[r2SCAN meta-GGA] Rh₆CuAl₅ [Cmmm]: B0 = 215 GPa